Simulation summary

Crystal & Case & Method & Remark & Upper limit of log10 k∞ (k∞ in s⁻¹) at 200 °C & Upper limit of log10 k∞ (k∞ in s⁻¹) at 300 °C & Upper limit of log10 k∞ (k∞ in s⁻¹) at 400 °C \\
\hline
gas-phase reaction BCl2(OPh) → BCl2 + OPh & - & a collision-limit estimate on r2SCAN-D4//PBE0-D3(BJ) & not checked against measurements & -30.0 & -21.3 & -15.3 \\
gas-phase reaction RhCp(C4H6) → RhCp + butadiene & C4H6: butadiene & a collision-limit estimate on CCSD(T)//PBE0-D3(BJ) & not checked against measurements & -18.4 & -11.7 & -6.9 \\
the gas-phase reaction ScHCl2 → ScCl2 + H & - & a collision-limit estimate on PBE0-D3(BJ) & not checked against measurements & -14.4 & -9.1 & -5.3 \\
gas-phase reaction SbH2Br → SbH2 + Br & - & a collision-limit estimate on r2SCAN-D4//PBE0-D3(BJ) & not checked against measurements & -13.3 & -8.2 & -4.7 \\
the gas-phase reaction SnH3(NMe2) → SnH2(NMe2) + H & - & a collision-limit estimate on CCSD(T)//PBE0-D3(BJ) & not checked against measurements & -16.5 & -10.7 & -6.6 \\
gas-phase reaction AlCl3(C2H4) → AlCl3 + C2H4 & - & a collision-limit estimate on PBE0-D3(BJ) & not checked against measurements & 10.4 & 11.5 & 12.2 \\
the gas-phase reaction LaCp2(OH) → LaCp2 + OH & - & a collision-limit estimate on ωB97M-V//PBE0-D3(BJ) & not checked against measurements & -42.1 & -31.9 & -24.8 \\
gas-phase reaction AlF3(NHMe2) → AlF3 + HNMe2 & - & a collision-limit estimate on r2SCAN-D4//PBE0-D3(BJ) & not checked against measurements & -2.8 & 0.8 & 3.4 \\